Sc$_3$CoIn$_2$ (P4/mmm), +2.4% (110) biaxial strain, out-of-plane dimension fixed / GGA-PBEsol / lowest ω$_{opt}$(Γ) (< 0 if imaginary): 66.40 cm⁻¹
WMo$_2$ (Fd$\bar{3}$m) / SevenNet-l3i5 (machine-learned potential) / volume: 16.6 Å^3/atom
TaNbBi$_2$ (Pmm2) / GGA-PBEsol (remark: without LO-TO splitting) / highest Γ-point phonon frequency: 215 cm⁻¹
Ta2P3 (P-6m2), on the lattice of Mo2P3 / r²SCAN / density of states within about 0.2 eV of the Fermi energy: 0.576 states/eV per atom / isotropically averaged Drude plasma energy: 3.439 eV / intraband plasma frequency ω$_p$ (E ∥ ab): 3.508 eV / Drude ħω_p (c-axis component): 3.296 eV / ρ × λ (directional average): 16.33 10⁻¹⁶ Ω m² / basal-plane ρλ: 16.45 10⁻¹⁶ Ω m²
In$_2$Te (R$\bar{3}$m) / MACE-MPA-0 (machine-learned potential) / lowest ω$_{opt}$(Γ) (< 0 if imaginary): 37.92 cm⁻¹
hexagonal diamond Si (P63/mmc), +1.5% shear strain between [1-100] and [0001] / r²SCAN / strain energy: 0.755 meV/atom / shear stress σ$_s$: 0.801 GPa
Cl (I4/m) / HSE06+D3 / avg. NN distance r$_{NN}$: 1.971 Å / lattice parameter a: 11.98 Å / unit-cell parameter c: 4.021 Å / mean first-shell distance ⟨R⟩ for the Cl site: 1.971 Å
YFeB2O6 (R-3) / PBEsol+DMFT (remark: not the ground state) / calculated electronic band gap: 4.72 eV
Ti$_6$SnTe$_2$ (P$\bar{6}$2m) / SCAN / E$_{form}$: -0.42 eV/atom
SiC$_2$N$_4$ (Pn$\bar{3}$m) / r2SCAN+D4 (remark: without LO-TO splitting) / highest Γ-point phonon frequency: 2466 cm⁻¹
NaCdPO$_4$ (I$\bar{4}$), +1.5% (100) biaxial strain / HSE / calculated electronic band gap: 4.85 eV
Ca2HgO2Cl2 (C2/m) / GGA-PBEsol / v$_t$ (polycrystal): 2.084 km/s / Debye temperature from elastic constants: 255.1 K
SbB$_3$O$_6$ (C2) / HSE06+BSE / exciton binding energy (lowest direct state): 0.936 eV / energy of the first bright exciton: 4.881 eV / real part of the complex refractive index at 589 nm with excitonic effects: 1.973
NaBaLaBr6 (P3) / HSE / elastic constant C$_{33}$: 41.35 GPa / elastic constant C$_{44}$: 17.47 GPa / Poisson's ratio (Hill): 0.303 / v$_L$ (polycrystal): 3.140 km/s / v$_t$ (polycrystal): 1.669 km/s / Debye temperature from elastic constants: 176.8 K
In3Al2As5 (R3m), at 4 GPa / HSE / calculated electronic band gap: 1.33 eV
Zr$_3$RhCu$_2$Al$_3$ (P$\bar{6}$2m) / r²SCAN / density of states within about 0.2 eV of the Fermi energy: 0.693 states/eV per atom